formula, system, method, remark, result
ligand substitution reaction [Ga(NH₃)₃(H₂O)₃]³⁺ + NH₃ → [Ga(NH₃)₄(H₂O)₂]³⁺ + H₂O in water, -, PBE0-D3(BJ)/SMD//B3LYP-D4 with 12 explicit outer waters, the same calculation in ωB97M-V/SMD missed its lab check; the method's mean absolute error on like measurements is 2.2 log units, log10 of the binding constant at 25 °C 2.6
the aqueous equilibrium [Sn(H2O)6]⁴⁺ + Cl⁻ ⇌ [SnCl(H2O)5]³⁺ + H2O, -, ωB97M-V/C-PCM//B3LYP-D4 with no outer waters, the same calculation in ωB97M-V/SMD missed its lab check, log10 of the binding constant at 25 °C 28.7
the aqueous equilibrium [Au(SO3)(H2O)]⁻ + SO3²⁻ ⇌ [Au(SO3)2]³⁻ + H2O, "ligand, in any protonation state: sulfite", r2SCAN-D4/SMD//B3LYP-D4 with no outer waters, the same calculation in ωB97M-V/SMD missed its lab check; the method's mean absolute error on like measurements is 8.8 log units, log10 of the binding constant at 25 °C 17.8
ligand substitution reaction [Au(H₂O)₄]³⁺ + C₃H₄N₂ → [Au(C₃H₄N₂)(H₂O)₃]³⁺ + H₂O in water, "ligand, in any protonation state: imidazole", ωB97M-V/C-PCM//B3LYP-D4 with no outer waters, the same calculation in ωB97M-V/SMD missed its lab check, log10 of the binding constant at 25 °C 28.3
the aqueous equilibrium [Hg(NH3)3(H2O)2]²⁺ + NH3 ⇌ [Hg(NH3)4]²⁺ + 2 H2O, -, ωB97M-V/C-PCM//B3LYP-D4 with no outer waters, the same calculation in ωB97M-V/SMD missed its lab check, log10 of the binding constant at 25 °C 4.0
Cu(NO₃)(H₂O)₅+ + NO₃- = Cu(NO₃)₂(H₂O)₄ + H₂O (aqueous), "ligand, in any protonation state: nitrate", r2SCAN-D4/SMD//B3LYP-D4 with no outer waters, the same calculation in ωB97M-V/SMD missed its lab check; the method's mean absolute error on like measurements is 8.8 log units, log10 of the binding constant at 25 °C 2.2
reaction of [Ni(H₂O)₆]²⁺ with C₅HF₆O₂⁻ in water to give [Ni(C₅HF₆O₂)(H₂O)₄]⁺ and 2 H₂O, "ligand, in any protonation state: hexafluoroacetylacetonate", ωB97M-V/SMD//B3LYP-D4 with 12 explicit outer waters, this method missed its lab check; the method's mean absolute error on like measurements is 1.8 log units, log10 of the binding constant at 25 °C 7.3; standard Gibbs energy of reaction at 25 °C -41.9 kJ/mol
reaction of [Ru(H₂O)₆]²⁺ with SO₄²⁻ in water to give [Ru(SO₄)(H₂O)₅] and H₂O, "ligand, in any protonation state: sulfate", ωB97M-V/SMD//B3LYP-D4 with 12 explicit outer waters plus a DLPNO-CCSD(T) correction found without them, the same calculation in ωB97M-V/SMD missed its lab check; the method's mean absolute error on like measurements is 2.3 log units; a structure keeps a stray imaginary mode, log10 of the binding constant at 25 °C 5.0
the aqueous equilibrium [Ga(C2H4NO2)(H2O)4]²⁺ + C2H4NO2⁻ ⇌ [Ga(C2H4NO2)2(H2O)2]⁺ + 2 H2O, "ligand, in any protonation state: glycinate", ωB97M-V/SMD//B3LYP-D4 with no outer waters, this method missed its lab check; the method's mean absolute error on like measurements is 8.1 log units, log10 of the binding constant at 25 °C 19.7; standard Gibbs energy of reaction at 25 °C -112.6 kJ/mol
aqueous equilibrium [Cu(H2O)6]²⁺ + P2O7⁴⁻ ⇌ [Cu(P2O7)(H2O)4]²⁻ + 2 H2O, "ligand, in any protonation state: pyrophosphate", ωB97M-V/SMD//B3LYP-D4 with no outer waters, this method missed its lab check; the method's mean absolute error on like measurements is 8.1 log units, log10 of the binding constant at 25 °C 31.6; standard Gibbs energy of reaction at 25 °C -180.4 kJ/mol
ligand substitution reaction [Fe(H₂O)₆]³⁺ + C₂H₃N₃ → [Fe(C₂H₃N₃)(H₂O)₅]³⁺ + H₂O in water, "ligand, in any protonation state: 1,2,3-triazole", LC-ωPBE-D3(BJ)/SMD//B3LYP-D4 with no outer waters, the same calculation in ωB97M-V/SMD missed its lab check; the method's mean absolute error on like measurements is 8.8 log units, log10 of the binding constant at 25 °C 2.5
the aqueous equilibrium [Cr(H2O)6]³⁺ + C6H5O7³⁻ ⇌ [Cr(C6H5O7)(H2O)3] + 3 H2O, "ligand, in any protonation state: citrate", r2SCAN-D4/SMD//B3LYP-D4 with no outer waters, the same calculation in ωB97M-V/SMD missed its lab check; the method's mean absolute error on like measurements is 8.8 log units, log10 of the binding constant at 25 °C 42.9